First-principles data

formula; space group; case; functional; result
tetragonal Mg-La-Cu-Ga compound MgLaCuGa2; I-4m2; -; r2SCAN meta-GGA; "DOS within ~0.2 eV of E_F 0.432 states/eV per atom; polarization-averaged intraband plasma energy 5.004 eV; ab-plane unscreened plasma frequency 4.689 eV; free-carrier plasma energy in the c direction 5.582 eV; orientationally averaged ρλ figure of merit 14.31 10⁻¹⁶ Ω m²; (ρλ)_ab 16.21 10⁻¹⁶ Ω m²"
monoclinic BLuS3; C2/m; in the unit cell of LaBS3; B3LYP+SOC; theoretical E_g 3.34 eV
rhombohedral Ca-Au-Zn compound CaAuZn2; R3m; -; PET-MAD-S 1.6 (machine-learned potential); bulk modulus B 51 GPa
rhombohedral BaCdO6Se2; R-3; -; SCAN+rVV10; orientationally averaged effective hole mass (harmonic average) 2.667 mₑ